Relaxed structures from a DFT study of interstitial B at the Si core of the basal 90° Shockley partial in SiC (P63mc)

They can include metastable forms and reference structures, such as a clean host or a free molecule. Learned potentials proposed many of the starting structures, and made any amorphous part.

The defect in the dipole's cell (BC448Si448, charge +3), relaxed in r2SCAN:
897
Lattice="19.5304 -20.1947 -1.4829 17.7455 20.1947 1.5496 0 0 12.3107" pbc="T T T"
C 7.012 -2.978 -0.085
Si 5.335 -2.252 -0.1
C 19.103 -17.968 -0.011
Si 20.908 -17.344 -0.021
C 20.985 -15.45 -0.001
C 15.687 -15.419 0.01
Si 17.469 -14.795 0.008
Si 22.78 -14.828 0
C 17.5 -12.905 0.021
C 22.815 -12.922 0.022
Si 15.74 -12.269 0.024
Si 21.044 -12.287 0.022
Si 26.39 -12.32 0.042
C 10.429 -10.414 0.028
C 15.736 -10.394 0.036
C 21.052 -10.391 0.036
C 26.399 -10.398 0.045
Si 13.964 -9.773 0.037
Si 19.272 -9.76 0.039
Si 24.618 -9.756 0.042
C 8.648 -7.95 0.004
C 24.613 -7.835 0.05
Si 10.419 -7.352 0.037
C 31.805 -5.307 0.045
Si 6.935 -4.85 -0.033
Si 28.17 -4.599 0.036
C 33.716 -2.8 0.022
C 28.144 -2.613 0.015
Si 31.946 -2.152 0.024
C 13.94 -7.898 0.05
C 19.249 -7.863 0.052
C 29.972 -7.824 0.052
Si 15.695 -7.256 0.056
Si 21.018 -7.236 0.053
Si 26.395 -7.196 0.051
C 10.412 -5.506 0.059
C 15.643 -5.373 0.075
C 20.965 -5.341 0.064
C 26.377 -5.267 0.054
Si 12.137 -4.815 0.079
Si 17.388 -4.727 0.074
Si 22.729 -4.705 0.062
C 12.083 -2.932 0.124
C 17.276 -2.834 0.089
C 22.615 -2.804 0.07
Si 15.476 -2.217 0.107
Si 20.778 -2.19 0.076
Si 26.206 -2.126 0.065
C 15.254 -0.332 0.132
C 20.558 -0.305 0.08
C 25.762 -0.258 0.123
Si 18.75 0.326 0.091
Si 23.962 0.376 0.091
Si 10.319 -2.406 0.152
Si 13.423 0.281 0.185
C 9.896 -0.573 0.448
C 8.31 -0.557 1.1
Si 7.89 -2.39 1.44
C 2.933 -0.317 1.426
Si 4.763 0.293 1.372
C 4.94 2.184 1.435
Si 6.781 2.767 1.439
Si 18.254 -17.327 1.53
C 23.659 -15.471 1.535
C 18.329 -15.439 1.543
Si 20.116 -14.81 1.541
Si 7.766 -7.346 1.537
C 7.779 -5.493 1.52
C 4.438 -2.875 1.451
Si 2.716 -2.213 1.46
C 34.87 -0.289 1.535
C 29.252 -0.162 1.521
Si 36.689 0.336 1.529
Si 31.371 0.444 1.538
Si 33.369 2.896 1.55
C 6.822 4.676 1.493
C 12.207 9.779 1.549
Si 10.431 10.432 1.541
Si 15.776 10.408 1.55
C 15.8 12.312 1.535
C 21.1 12.285 1.534
Si 17.586 12.933 1.531
Si 22.872 12.89 1.534
Si 12.242 12.973 1.535
C 17.644 14.827 1.515
C 22.909 14.765 1.513
Si 14.097 15.488 1.518
Si 19.438 15.453 1.507
C 19.554 17.35 1.48
Si 17.814 17.996 1.489
Si 14.843 -14.764 1.553
C 14.859 -12.889 1.562
C 20.152 -12.912 1.558
C 25.489 -12.946 1.574
Si 13.095 -12.263 1.563
Si 18.386 -12.279 1.562
Si 23.714 -12.299 1.565
C 13.088 -10.403 1.572
C 18.388 -10.392 1.575
C 23.725 -10.391 1.577
Si 11.314 -9.8 1.569
Si 16.614 -9.761 1.578
Si 21.941 -9.76 1.578
Si 27.292 -9.757 1.587
C 11.302 -7.943 1.576
C 16.587 -7.873 1.592
C 21.925 -7.853 1.59
C 27.294 -7.823 1.589
Si 13.053 -7.293 1.591
Si 18.349 -7.243 1.594
Si 23.701 -7.223 1.59
Si 29.077 -7.182 1.588
C 13.018 -5.422 1.614
C 18.293 -5.354 1.609
C 23.659 -5.318 1.599
C 29.082 -5.234 1.582
Si 9.541 -4.915 1.599
Si 14.75 -4.75 1.619
Si 20.047 -4.717 1.606
Si 25.435 -4.675 1.594
Si 30.909 -4.653 1.577
C 14.651 -2.857 1.646
C 19.932 -2.821 1.618
C 25.338 -2.768 1.605
C 30.948 -2.722 1.564
Si 18.116 -2.201 1.628
Si 23.462 -2.172 1.61
Si 34.668 -2.184 1.552
Si 29.123 -2.071 1.559
C 17.915 -0.315 1.638
C 23.167 -0.286 1.622
Si 21.372 0.341 1.62
Si 26.389 0.531 1.604
C 10.51 2.086 1.643
C 15.935 2.204 1.633
C 21.241 2.231 1.608
C 26.453 2.343 1.592
C 31.567 2.297 1.551
Si 12.302 2.77 1.638
Si 17.692 2.842 1.616
Si 22.966 2.893 1.598
Si 28.196 3.008 1.556
C 12.237 4.673 1.596
C 17.614 4.728 1.594
C 22.92 4.765 1.586
C 28.18 4.848 1.566
Si 8.628 5.285 1.558
Si 14.019 5.332 1.592
Si 19.373 5.371 1.587
Si 24.656 5.445 1.578
Si 29.954 5.456 1.564
C 8.637 7.219 1.551
C 13.992 7.241 1.571
C 19.34 7.26 1.571
C 24.644 7.303 1.572
C 29.954 7.318 1.573
Si 12.204 7.862 1.565
Si 17.556 7.883 1.569
Si 22.866 7.902 1.569
Si 28.182 7.93 1.573
C 17.551 9.773 1.553
C 22.857 9.768 1.557
Si 21.088 10.401 1.552
Si 26.397 10.386 1.565
C 9.558 -3.086 1.662
Si 12.865 -2.258 1.671
Si 16.097 0.311 1.661
C 12.577 -0.376 1.752
Si 10.703 0.187 1.887
Si 7.494 0.208 2.748
C 5.621 -0.359 2.882
Si 6.935 -4.85 3.044
C 7.012 -2.978 2.993
Si 5.335 -2.252 2.978
C 32.199 -0.256 3.049
Si 2.079 0.322 2.973
C 7.686 2.106 2.968
C 2.243 2.214 2.994
Si 4.061 2.826 2.983
Si 5.933 5.33 3.034
C 20.29 14.808 3.049
Si 22.072 15.424 3.043
C 16.889 17.367 3.031
C 19.106 -17.968 3.064
Si 20.909 -17.343 3.056
C 15.695 -15.419 3.088
C 20.986 -15.45 3.076
Si 17.473 -14.794 3.087
Si 22.781 -14.828 3.078
C 17.501 -12.904 3.099
C 22.816 -12.921 3.1
Si 15.741 -12.269 3.103
Si 21.044 -12.287 3.1
Si 26.39 -12.32 3.12
C 10.429 -10.413 3.105
C 15.736 -10.394 3.114
C 21.052 -10.391 3.114
C 26.399 -10.398 3.123
Si 13.964 -9.773 3.114
Si 19.272 -9.76 3.117
Si 24.618 -9.757 3.119
C 8.648 -7.95 3.082
C 13.94 -7.898 3.128
C 19.249 -7.863 3.13
C 24.613 -7.835 3.128
C 29.972 -7.825 3.127
Si 10.419 -7.352 3.114
Si 15.695 -7.256 3.134
Si 21.018 -7.236 3.13
Si 26.396 -7.198 3.128
C 10.412 -5.506 3.137
C 20.965 -5.34 3.143
C 26.379 -5.267 3.132
C 31.807 -5.309 3.11
Si 22.729 -4.705 3.14
Si 28.174 -4.602 3.126
C 33.723 -2.804 3.092
C 28.153 -2.613 3.128
Si 31.958 -2.153 3.088
Si 26.223 -2.133 3.129
C 25.774 -0.264 3.119
Si 23.964 0.379 3.145
Si 34.039 0.359 3.064
C 34.202 2.244 3.083
C 23.866 2.264 3.135
C 29.021 2.415 3.114
Si 9.545 2.692 3.135
Si 20.344 2.859 3.145
Si 25.557 2.995 3.129
Si 30.789 2.969 3.108
C 9.529 4.627 3.114
C 14.935 4.712 3.136
C 20.275 4.74 3.129
C 25.55 4.833 3.111
C 30.816 4.826 3.106
Si 11.32 5.296 3.126
Si 16.705 5.357 3.129
Si 22.023 5.391 3.123
Si 27.308 5.473 3.107
C 11.311 7.221 3.105
C 16.671 7.254 3.111
C 21.997 7.27 3.11
C 27.298 7.324 3.11
Si 9.532 7.861 3.091
Si 14.883 7.873 3.107
Si 20.216 7.889 3.108
Si 25.521 7.919 3.11
C 9.537 9.788 3.08
C 14.882 9.774 3.091
C 20.208 9.769 3.093
C 25.512 9.773 3.104
Si 13.106 10.415 3.085
Si 18.438 10.406 3.089
Si 23.737 10.39 3.095
C 13.126 12.331 3.073
C 18.458 12.301 3.072
C 23.74 12.26 3.078
Si 14.922 12.945 3.07
Si 20.235 12.92 3.069
C 14.973 14.846 3.056
Si 16.781 15.466 3.05
C 15.643 -5.373 3.153
Si 12.137 -4.815 3.157
Si 17.388 -4.727 3.152
C 12.083 -2.932 3.201
C 17.276 -2.834 3.168
C 22.617 -2.803 3.153
Si 10.319 -2.405 3.229
Si 15.476 -2.217 3.185
Si 20.778 -2.191 3.157
C 15.253 -0.332 3.211
C 20.563 -0.305 3.166
Si 18.751 0.326 3.174
Si 28.86 0.589 3.219
C 13.244 2.172 3.189
C 18.601 2.217 3.158
Si 15.014 2.82 3.168
Si 13.423 0.28 3.264
C 9.896 -0.573 3.526
C 8.309 -0.557 4.178
Si 4.762 0.293 4.449
Si 26.718 0.639 4.389
C 4.437 -2.874 4.529
Si 7.89 -2.39 4.518
Si 2.716 -2.213 4.537
C 2.931 -0.317 4.502
C 4.94 2.184 4.513
Si 6.781 2.767 4.516
C 18.007 19.893 4.544
Si 18.263 -17.327 4.61
C 23.659 -15.471 4.612
C 18.334 -15.438 4.621
Si 14.844 -14.769 4.63
Si 20.119 -14.809 4.619
C 14.858 -12.892 4.64
C 20.153 -12.911 4.636
Si 13.097 -12.26 4.642
Si 18.388 -12.279 4.64
Si 23.714 -12.299 4.643
Si 11.314 -9.799 4.646
Si 7.766 -7.346 4.614
C 7.779 -5.493 4.598
C 31.011 -2.769 4.643
Si 34.674 -2.186 4.626
Si 29.244 -2.074 4.633
C 34.878 -0.289 4.602
C 29.72 -0.209 4.63
Si 36.693 0.336 4.6
Si 31.487 0.391 4.627
C 31.602 2.279 4.634
Si 33.383 2.894 4.632
C 6.821 4.676 4.571
Si 8.628 5.285 4.635
Si 29.958 5.468 4.647
C 8.637 7.219 4.629
C 13.992 7.241 4.649
C 19.34 7.26 4.649
Si 12.204 7.862 4.642
Si 17.556 7.883 4.647
Si 22.868 7.899 4.647
C 12.207 9.779 4.626
C 17.551 9.773 4.631
C 22.858 9.766 4.635
Si 10.431 10.431 4.618
Si 15.777 10.408 4.626
Si 21.088 10.4 4.629
Si 26.397 10.386 4.642
C 15.8 12.312 4.61
C 21.1 12.284 4.612
Si 17.586 12.933 4.608
Si 22.872 12.89 4.612
Si 12.243 12.972 4.607
C 17.644 14.826 4.59
C 22.909 14.765 4.59
Si 14.1 15.486 4.592
Si 19.438 15.453 4.583
C 19.554 17.35 4.555
Si 17.814 17.996 4.563
C 25.489 -12.946 4.652
C 13.089 -10.401 4.651
C 18.389 -10.391 4.653
C 23.725 -10.39 4.656
Si 16.614 -9.761 4.656
Si 21.941 -9.759 4.656
Si 27.292 -9.758 4.665
C 11.302 -7.942 4.654
C 16.587 -7.873 4.67
C 21.927 -7.851 4.667
C 27.296 -7.822 4.668
Si 13.053 -7.293 4.668
Si 18.349 -7.243 4.672
Si 23.702 -7.223 4.668
Si 29.082 -7.19 4.666
C 13.018 -5.422 4.691
C 18.294 -5.354 4.687
C 23.662 -5.314 4.677
C 29.096 -5.241 4.66
Si 9.541 -4.915 4.677
Si 14.749 -4.75 4.696
Si 20.048 -4.717 4.685
Si 25.438 -4.681 4.668
Si 30.937 -4.673 4.655
C 9.557 -3.086 4.74
C 14.65 -2.858 4.723
C 19.933 -2.821 4.698
C 25.351 -2.756 4.675
Si 12.864 -2.258 4.749
Si 18.117 -2.201 4.707
Si 23.47 -2.172 4.689
C 17.917 -0.316 4.718
C 23.218 -0.286 4.701
Si 16.098 0.311 4.74
Si 21.39 0.345 4.698
C 10.51 2.086 4.721
C 15.937 2.204 4.711
C 21.249 2.231 4.685
C 26.437 2.415 4.658
Si 12.302 2.77 4.716
Si 17.693 2.842 4.695
Si 22.974 2.892 4.674
Si 28.184 3.054 4.65
C 12.237 4.673 4.674
C 17.614 4.728 4.672
C 22.924 4.762 4.663
C 28.185 4.88 4.653
Si 14.018 5.333 4.67
Si 19.373 5.371 4.665
Si 24.663 5.434 4.661
C 24.647 7.296 4.65
C 29.957 7.326 4.652
Si 28.182 7.931 4.651
C 12.576 -0.376 4.83
Si 10.702 0.187 4.964
Si 7.493 0.208 5.826
C 5.619 -0.359 5.96
C 7.686 2.106 6.045
C 19.112 -17.968 6.146
Si 20.912 -17.343 6.135
Si 6.935 -4.85 6.122
C 7.011 -2.978 6.071
Si 5.334 -2.252 6.055
Si 2.078 0.323 6.051
C 2.243 2.214 6.072
Si 4.061 2.826 6.061
Si 5.933 5.33 6.112
C 13.126 12.331 6.148
C 18.458 12.301 6.149
Si 14.922 12.943 6.146
Si 20.235 12.92 6.147
C 14.975 14.843 6.131
C 20.289 14.809 6.126
Si 22.071 15.424 6.121
Si 16.782 15.465 6.126
C 16.894 17.365 6.106
C 15.698 -15.419 6.165
C 20.988 -15.449 6.154
Si 17.475 -14.794 6.163
Si 22.782 -14.827 6.156
C 17.502 -12.904 6.176
C 22.816 -12.921 6.178
Si 15.742 -12.269 6.18
Si 21.045 -12.286 6.178
Si 26.39 -12.32 6.198
C 10.429 -10.411 6.182
C 15.737 -10.393 6.192
C 21.052 -10.39 6.192
C 26.399 -10.398 6.201
Si 13.964 -9.772 6.192
Si 19.273 -9.759 6.195
Si 24.619 -9.756 6.197
C 8.647 -7.949 6.159
C 13.94 -7.897 6.206
C 19.25 -7.862 6.208
C 24.616 -7.831 6.206
C 29.975 -7.828 6.206
Si 10.419 -7.352 6.192
Si 15.695 -7.255 6.212
Si 21.02 -7.235 6.209
Si 26.399 -7.196 6.208
C 10.411 -5.506 6.214
C 15.643 -5.373 6.231
C 20.968 -5.339 6.221
C 26.386 -5.252 6.212
C 31.818 -5.322 6.194
Si 12.137 -4.815 6.234
Si 17.388 -4.727 6.229
Si 22.732 -4.702 6.22
Si 28.194 -4.624 6.202
C 17.275 -2.834 6.246
C 22.625 -2.8 6.231
C 33.749 -2.816 6.174
C 28.203 -2.595 6.192
Si 20.783 -2.191 6.235
Si 26.252 -2.241 6.216
Si 31.997 -2.158 6.175
C 20.583 -0.304 6.244
C 32.296 -0.267 6.153
C 25.776 -0.247 6.21
B 27.183 -0.136 6.245
Si 23.983 0.403 6.234
Si 34.081 0.352 6.157
Si 29.035 0.525 6.163
C 18.605 2.217 6.235
C 34.221 2.243 6.164
C 23.87 2.265 6.218
C 29.008 2.374 6.179
Si 9.545 2.692 6.213
Si 15.015 2.82 6.246
Si 20.348 2.858 6.224
Si 25.572 2.964 6.219
Si 30.794 2.953 6.176
C 9.528 4.627 6.192
C 14.935 4.712 6.214
C 20.277 4.739 6.206
C 25.554 4.818 6.2
C 30.814 4.816 6.181
Si 11.32 5.296 6.204
Si 16.706 5.357 6.207
Si 22.025 5.389 6.202
Si 27.302 5.483 6.189
C 11.311 7.221 6.183
C 16.672 7.254 6.188
C 21.997 7.268 6.188
C 27.295 7.332 6.189
Si 9.532 7.86 6.168
Si 14.884 7.873 6.185
Si 20.217 7.888 6.185
Si 25.52 7.922 6.188
C 9.538 9.788 6.157
C 14.882 9.774 6.168
C 20.208 9.769 6.171
C 25.511 9.775 6.181
Si 13.106 10.414 6.162
Si 18.438 10.406 6.166
Si 23.737 10.391 6.172
C 23.739 12.261 6.156
C 12.083 -2.932 6.279
Si 10.318 -2.406 6.307
Si 15.475 -2.217 6.263
C 15.253 -0.333 6.289
Si 13.422 0.28 6.341
Si 18.76 0.326 6.251
C 13.244 2.172 6.266
C 9.895 -0.573 6.603
C 8.309 -0.557 7.255
Si 4.761 0.293 7.528
C 4.436 -2.874 7.607
Si 7.89 -2.39 7.596
Si 2.714 -2.213 7.615
C 2.928 -0.317 7.582
C 4.939 2.184 7.591
Si 6.78 2.767 7.594
C 6.821 4.677 7.649
C 19.555 17.35 7.633
Si 17.815 17.996 7.641
C 18.006 19.893 7.622
Si 18.261 -17.327 7.688
C 23.659 -15.471 7.691
C 18.333 -15.438 7.699
Si 14.847 -14.764 7.705
Si 20.118 -14.809 7.697
C 14.86 -12.888 7.717
C 20.153 -12.911 7.714
C 25.489 -12.946 7.73
Si 13.097 -12.261 7.719
Si 18.387 -12.279 7.717
Si 23.714 -12.299 7.721
C 13.089 -10.401 7.728
C 18.389 -10.391 7.731
C 23.726 -10.389 7.733
Si 11.314 -9.799 7.725
Si 16.614 -9.761 7.733
Si 21.942 -9.758 7.734
Si 27.292 -9.757 7.743
C 11.301 -7.942 7.732
C 16.587 -7.873 7.748
C 21.928 -7.85 7.745
C 27.297 -7.821 7.745
Si 7.766 -7.346 7.692
Si 13.053 -7.293 7.746
Si 18.35 -7.243 7.749
Si 23.705 -7.219 7.747
Si 29.084 -7.189 7.745
C 7.779 -5.493 7.676
C 29.1 -5.239 7.741
Si 30.942 -4.675 7.733
C 31.023 -2.771 7.72
Si 34.685 -2.188 7.71
Si 29.261 -2.067 7.732
C 34.901 -0.291 7.699
C 29.754 -0.205 7.67
Si 36.702 0.336 7.688
Si 31.515 0.388 7.696
C 31.61 2.279 7.708
Si 33.389 2.894 7.705
Si 28.187 3.049 7.723
C 17.615 4.728 7.748
C 22.924 4.762 7.741
C 28.186 4.879 7.719
Si 8.628 5.285 7.713
Si 14.019 5.333 7.748
Si 19.374 5.37 7.742
Si 24.661 5.44 7.735
Si 29.959 5.468 7.721
C 8.637 7.219 7.707
C 13.993 7.241 7.726
C 19.34 7.26 7.726
C 24.645 7.301 7.726
C 29.957 7.327 7.728
Si 12.205 7.862 7.72
Si 17.557 7.883 7.724
Si 22.867 7.901 7.724
Si 28.183 7.934 7.728
C 12.208 9.779 7.704
C 17.551 9.773 7.708
C 22.857 9.768 7.713
Si 10.432 10.43 7.697
Si 15.777 10.408 7.704
Si 21.088 10.401 7.707
Si 26.397 10.387 7.72
C 15.8 12.311 7.688
C 21.099 12.285 7.689
Si 17.586 12.932 7.685
Si 22.871 12.891 7.69
Si 12.247 12.965 7.688
C 17.644 14.825 7.668
C 22.908 14.765 7.668
Si 14.111 15.478 7.672
Si 19.438 15.453 7.661
C 13.018 -5.422 7.769
C 18.294 -5.354 7.764
C 23.667 -5.309 7.755
Si 9.541 -4.915 7.755
Si 14.749 -4.75 7.774
Si 20.048 -4.717 7.762
Si 25.443 -4.669 7.763
C 9.557 -3.086 7.818
C 14.65 -2.858 7.801
C 19.933 -2.821 7.772
C 25.366 -2.738 7.772
Si 12.864 -2.258 7.826
Si 18.117 -2.202 7.783
Si 23.482 -2.165 7.769
C 17.919 -0.316 7.792
C 23.252 -0.279 7.785
Si 16.099 0.311 7.816
Si 21.41 0.346 7.781
C 10.509 2.086 7.799
C 15.937 2.204 7.788
C 21.251 2.231 7.764
C 26.444 2.402 7.774
Si 12.301 2.77 7.793
Si 17.694 2.841 7.772
Si 22.977 2.889 7.765
C 12.237 4.673 7.751
C 12.575 -0.376 7.908
Si 10.702 0.187 8.042
Si 26.76 0.639 8.134
Si 7.493 0.208 8.903
C 5.619 -0.359 9.037
C 7.011 -2.978 9.148
Si 5.334 -2.252 9.133
Si 2.078 0.323 9.134
Si 28.954 0.571 9.12
C 7.686 2.106 9.123
Si 4.061 2.826 9.14
C 19.105 -17.968 9.226
Si 20.909 -17.344 9.214
C 15.693 -15.42 9.242
C 20.986 -15.45 9.233
Si 17.472 -14.795 9.24
Si 22.781 -14.828 9.234
C 8.648 -7.95 9.237
Si 6.935 -4.85 9.2
C 32.283 -0.268 9.241
Si 34.072 0.352 9.24
C 2.243 2.214 9.153
C 34.218 2.242 9.243
C 29.028 2.414 9.249
Si 30.8 2.965 9.246
Si 5.933 5.33 9.19
Si 9.532 7.86 9.246
C 9.538 9.788 9.235
C 14.883 9.774 9.246
C 20.208 9.769 9.248
Si 13.107 10.413 9.241
Si 18.437 10.406 9.244
Si 23.736 10.391 9.25
C 13.128 12.328 9.229
C 18.457 12.301 9.228
C 23.739 12.261 9.233
Si 14.924 12.941 9.226
Si 20.234 12.921 9.225
C 14.979 14.839 9.213
C 20.289 14.809 9.205
Si 22.071 15.424 9.199
Si 16.785 15.463 9.206
C 16.901 17.362 9.188
C 17.501 -12.905 9.254
C 22.816 -12.921 9.255
Si 15.741 -12.269 9.258
Si 21.044 -12.287 9.255
Si 26.39 -12.32 9.275
C 10.429 -10.413 9.261
C 15.736 -10.393 9.27
C 21.052 -10.39 9.269
C 26.399 -10.398 9.279
Si 13.964 -9.773 9.271
Si 19.272 -9.759 9.272
Si 24.619 -9.755 9.275
C 13.94 -7.898 9.284
C 19.25 -7.862 9.285
C 24.616 -7.832 9.283
C 29.975 -7.827 9.285
Si 10.419 -7.352 9.27
Si 15.695 -7.256 9.289
Si 21.019 -7.235 9.286
Si 26.399 -7.193 9.286
C 10.412 -5.506 9.292
C 15.643 -5.373 9.308
C 20.967 -5.339 9.297
C 26.386 -5.259 9.29
C 31.816 -5.32 9.275
Si 12.137 -4.815 9.312
Si 17.388 -4.727 9.307
Si 22.731 -4.702 9.297
Si 28.185 -4.594 9.276
C 17.275 -2.834 9.322
C 22.622 -2.8 9.302
C 33.745 -2.815 9.253
C 28.183 -2.599 9.258
Si 15.476 -2.217 9.34
Si 20.783 -2.191 9.309
Si 31.991 -2.158 9.257
Si 26.248 -2.098 9.322
C 20.578 -0.305 9.313
Si 18.758 0.326 9.324
Si 24.037 0.381 9.344
C 13.244 2.172 9.343
C 18.604 2.217 9.311
C 23.868 2.264 9.302
Si 9.545 2.692 9.291
Si 15.014 2.82 9.323
Si 20.347 2.858 9.302
Si 25.554 3.001 9.306
C 9.529 4.627 9.27
C 14.935 4.712 9.291
C 20.276 4.739 9.283
C 25.547 4.843 9.278
C 30.82 4.826 9.255
Si 11.32 5.296 9.281
Si 16.706 5.356 9.284
Si 22.025 5.39 9.279
Si 27.303 5.484 9.262
C 11.312 7.221 9.261
C 16.672 7.254 9.265
C 21.998 7.269 9.265
C 27.297 7.333 9.265
Si 14.884 7.873 9.263
Si 20.217 7.889 9.263
Si 25.519 7.921 9.265
C 25.511 9.775 9.259
C 12.083 -2.932 9.356
Si 10.319 -2.405 9.385
C 15.253 -0.332 9.364
C 25.846 -0.234 9.435
Si 13.422 0.28 9.418
C 9.896 -0.573 9.681
C 8.309 -0.557 10.333
Si 4.763 0.293 10.606
C 4.437 -2.875 10.685
Si 7.89 -2.39 10.674
Si 2.716 -2.213 10.694
C 2.932 -0.317 10.661
C 29.643 -0.2 10.68
Si 31.436 0.395 10.744
C 4.94 2.184 10.669
Si 6.781 2.767 10.672
C 6.822 4.676 10.727
C 17.644 14.826 10.749
C 22.908 14.765 10.746
Si 19.438 15.453 10.74
C 19.554 17.35 10.714
Si 17.815 17.996 10.723
C 18.006 19.893 10.711
Si 18.252 -17.328 10.766
C 23.659 -15.471 10.768
C 18.329 -15.439 10.777
Si 14.84 -14.767 10.781
Si 20.116 -14.81 10.775
C 14.858 -12.891 10.794
C 20.152 -12.912 10.791
C 25.489 -12.946 10.807
Si 13.095 -12.264 10.796
Si 18.386 -12.279 10.795
Si 23.714 -12.299 10.798
C 13.088 -10.403 10.806
C 18.389 -10.392 10.808
C 23.725 -10.39 10.81
Si 11.314 -9.8 10.802
Si 16.614 -9.761 10.811
Si 21.941 -9.759 10.811
Si 27.292 -9.757 10.82
C 11.301 -7.943 10.81
C 16.587 -7.873 10.825
C 21.926 -7.852 10.823
C 27.296 -7.822 10.822
Si 7.766 -7.346 10.77
Si 13.053 -7.293 10.824
Si 18.349 -7.243 10.827
Si 23.702 -7.221 10.824
Si 29.081 -7.184 10.821
C 7.779 -5.493 10.753
C 13.018 -5.422 10.847
C 18.293 -5.354 10.841
C 23.661 -5.315 10.831
C 29.092 -5.239 10.814
Si 9.541 -4.915 10.832
Si 20.048 -4.717 10.839
Si 25.437 -4.667 10.831
Si 30.928 -4.668 10.81
C 19.932 -2.821 10.848
C 25.345 -2.76 10.835
C 30.996 -2.761 10.794
Si 23.473 -2.17 10.843
Si 34.671 -2.186 10.792
Si 29.214 -2.069 10.781
C 34.871 -0.289 10.79
Si 36.69 0.337 10.773
C 21.245 2.231 10.843
C 31.596 2.279 10.779
C 26.431 2.398 10.83
Si 17.693 2.841 10.849
Si 22.972 2.889 10.836
Si 33.377 2.892 10.78
Si 28.171 3.047 10.788
C 12.237 4.673 10.829
C 17.614 4.728 10.826
C 22.922 4.764 10.821
C 28.181 4.879 10.793
Si 8.628 5.285 10.791
Si 14.019 5.332 10.825
Si 19.373 5.371 10.82
Si 24.659 5.443 10.816
Si 29.955 5.466 10.794
C 8.637 7.219 10.784
C 13.993 7.241 10.804
C 19.34 7.26 10.804
C 24.645 7.303 10.807
C 29.956 7.326 10.805
Si 12.205 7.862 10.798
Si 17.556 7.883 10.802
Si 22.867 7.902 10.803
Si 28.182 7.931 10.806
C 12.208 9.779 10.782
C 17.551 9.773 10.786
C 22.857 9.768 10.79
Si 10.432 10.43 10.775
Si 15.776 10.408 10.783
Si 21.087 10.401 10.785
Si 26.397 10.387 10.797
C 15.8 12.311 10.769
C 21.1 12.285 10.767
Si 17.586 12.932 10.765
Si 22.871 12.891 10.767
Si 12.246 12.967 10.767
Si 14.109 15.479 10.751
Si 14.749 -4.75 10.852
C 9.557 -3.086 10.895
C 14.65 -2.858 10.878
Si 12.864 -2.258 10.904
Si 18.117 -2.201 10.859
C 17.916 -0.315 10.866
C 23.2 -0.285 10.855
Si 16.097 0.311 10.892
Si 21.391 0.342 10.855
C 10.51 2.086 10.876
C 15.936 2.204 10.865
Si 12.302 2.77 10.871
C 12.576 -0.376 10.985
Si 26.613 0.556 11.016
Si 10.703 0.187 11.119
Si 7.494 0.208 11.981
C 5.621 -0.359 12.115
Si 28.774 0.574 12.11
Si 2.079 0.322 12.209
C 7.687 2.106 12.201
C 2.243 2.214 12.229
Si 4.061 2.826 12.217
C 32.166 -0.254 12.327
Si 34.025 0.361 12.323
C 34.199 2.244 12.322
C 29.01 2.398 12.307
Si 30.774 2.96 12.31
C 9.529 4.627 12.347
C 30.813 4.821 12.33
Si 5.933 5.33 12.267
Si 27.305 5.473 12.341
C 11.311 7.221 12.338
C 16.672 7.254 12.343
C 21.996 7.27 12.343
C 27.297 7.325 12.345
Si 9.532 7.861 12.324
Si 14.884 7.874 12.341
Si 20.216 7.889 12.34
Si 25.521 7.922 12.344
C 9.538 9.788 12.313
C 14.882 9.774 12.324
C 20.208 9.769 12.326
C 25.512 9.775 12.337
Si 13.106 10.415 12.32
Si 18.437 10.406 12.322
Si 23.737 10.391 12.327
C 13.126 12.332 12.31
C 18.458 12.301 12.306
C 23.739 12.26 12.311
Si 14.922 12.944 12.306
Si 20.235 12.921 12.303
C 14.974 14.844 12.295
C 20.289 14.809 12.283
Si 22.072 15.424 12.277
Si 16.782 15.466 12.286
C 16.892 17.366 12.268
C 13.244 2.172 12.421
C 18.6 2.217 12.389
C 23.863 2.263 12.379
Si 9.545 2.692 12.368
Si 15.014 2.82 12.401
Si 20.342 2.859 12.378
Si 25.562 2.982 12.352
C 14.935 4.712 12.369
C 20.274 4.74 12.361
C 25.55 4.828 12.36
Si 11.32 5.296 12.359
Si 16.705 5.357 12.362
Si 22.022 5.391 12.356
C 18.008 19.892 13.785
